Within r2SCAN, orthorhombic Hf₃Ga₂Sb in Pbcm is found to have a B0 of 129 GPa.

Within G0W0 from r2SCAN, orthorhombic ZnBe₂Se₃ in Fdd2 is found to have a one-shot GW band gap of 4.15 eV.

Within r2SCAN, hexagonal Mo₂Ge₂C in P6₃/mmc is found to have an average volume per atom of 14.7 Å³ per atom.

Within r2SCAN, interstitial He in IrO3 in R-3c is found to have a single-atom helium binding energy in the host of -1.61 eV, a lattice volume expansion due to a single helium interstitial of 9.0 Å3 and a net spin moment change of the simulation cell after inserting one helium atom of 0.00 μ_B.

Within HSE06, Sb3O4F in P21/c is found to have a computed direct gap Eg^dir of 3.32 eV.

A neutral vacant oxygen site in monoclinic Li₂HfMoO₆ in Pc was studied in r2SCAN (remark: unsure), where its total magnetic moment change ΔM upon vacancy formation equals 0.00 μ_B.

SrCaN2 in C2/m was studied in r2SCAN, where its formation energy equals -0.78 eV/atom.

Within r2SCAN, tetragonal Mn₂FeGe₅ in P4̄n2 is found to have an average volume per atom of 14.5 Å³ per atom.

Within HSE06, ZrV2O7 in Pa-3 is found to have a computed VBM–CBM gap of 4.05 eV. As measured, ZrV2O7 (Pa-3) has an optical gap of 2.05 eV (ceramic, 298 K, UV-vis absorption).

Within r2SCAN, rhombohedral Fe₃AlC(101̄1) surface in R3̄m (remark: on the FeAl side of (10−11), N next to Fe, H to Al and Fe) is found to have an activation barrier Ea for NH₃(ads) dissociation calculated with the r2SCAN functional of 1.38 eV, a ΔE‡_diss from NH₃(g) (r²SCAN) of 0.48 eV and a r2SCAN saddle-point energy for NH₃ dissociation of 0.479 eV.

Within r2SCAN, carbon in an interstitial position in tetragonal CaRu₂B₂ in I4/mmm is found to have a net spin moment change of the simulation cell after inserting one carbon atom of 0.00 μ_B.

monoclinic Ca₃Fe₂Si₄O₁₄ in P2₁/c was studied in r2SCAN+U, where its OH adsorption free energy equals 0.78 eV.

Pr17Dy6ScO36 in P1 was studied in HSE06 (remark: 4f levels left out), where its computed VBM–CBM gap equals 5.35 eV.

Within r2SCAN, Y2IrGe in P21/m is found to have a density of 8.20 g cm⁻³, a formation energy with respect to competing phases of 22 meV atom⁻¹, a cohesion energy of 5.75 eV/atom and a DOS at EF of 0.70 per eV per atom.

orthorhombic Sc₃TaN₄ in Cmmm was studied in r2SCAN, where its specific surface energy of the easiest face in its most favourable termination equals 1.37 J m⁻² and its WF of the most easily formed facet in its most stable termination equals 1.96 eV.

The (001) surface of Zr5NiSb9 in P4/n (slab: large) was studied in the study of adsorption in HSE06 (starting from r2SCAN's structures), where its HSE06 adsorption energy of Cl equals -0.57 eV.

Within r2SCAN, orthorhombic Ac₃Pt₄Ga₄ in Immm is found to have a magnetic moment per atom of 0.00 μ_B/atom.

monoclinic SmSb₃Se₆(001) surface in P2₁/m was studied in r2SCAN+rVV10 (remark: 4f levels left out), where its ionisation energy equals 5.59 eV.

Within the RPA on formation and cohesion (on r2SCAN's orbitals), tetragonal Pb₃SnTe₄ in P4/mmm is found to have an atomisation energy per atom within the random phase approximation (RPA) of 3.06 eV/atom.

Within r2SCAN+rVV10, cubic TiWRe₂ in Fm3̄m is found to have a modulus of rigidity (G) of 163 GPa and an E-modulus of 417 GPa.

The (112) surface of YNi2Si2 in I4/mmm (no spin) was studied in r2SCAN, where its workfunction equals 4.30 eV.

Within r2SCAN, baddeleyite-type NbON in P21/c is found to have a formation energy of -2.00 eV/atom.

Within PBEsol, rock-salt TaC is found to have a modulus of rigidity (G) of 232 GPa and an E-modulus of 570 GPa. In the lab, it shows a shear modulus of 220 GPa (B1, 300 K) and a Young's modulus of 538 GPa (polycrystal, 298 K, C/Ta 0.994, adjusted to zero porosity).

The (10-2) surface of Ba2Sn3S8 in Pc was studied in r2SCAN (remark: perhaps lowered by a distortion), where its surface energy equals 0.27 J m⁻².

Within r2SCAN+U, cubic Sm₂V₂O₇ in Fd3̄m is found to have an average volume per atom of 11.9 Å³ per atom.

rhombohedral MgHfO₃ in R3̄ was studied in G0W0 with spin-orbit coupling, where its computed VBM–CBM gap equals 7.59 eV.

tetragonal TiTa₈ in I4/mmm was studied in r2SCAN, where its formation energy equals 0.03 eV/atom.

Within r2SCAN, orthorhombic Rb₄Ag₁₂Al₈Cl in Imm2 (spin-unpolarized) is found to have a formation energy of -0.17 eV/atom.

Within r2SCAN, tetragonal Pd₅SnP in P4/mmm is found to have a magnetic moment per atom of 0.00 μ_B/atom.

monoclinic Mg₂ZnTe₃ in Cc was studied in derived from HSE06, and from the study of doping limits (r2SCAN+rVV10, against HSE06's band edges), where its energy span from the hole-doping limit to the electron-doping limit equals 2.42 eV.

gamma-CuBr(110) surface was studied in HSE06, as a correction to r2SCAN+rVV10, where its HSE06 depth of the valence band maximum below the vacuum level equals 6.21 eV and its HSE06 electron affinity of the most stable surface equals 3.99 eV.

Within r2SCAN+rVV10, monoclinic CdAl₄P₄Se in Cm is found to have a density of 3.25 g cm⁻³, a formation energy with respect to competing phases of 25 meV atom⁻¹ and a cohesion energy of 4.03 eV/atom.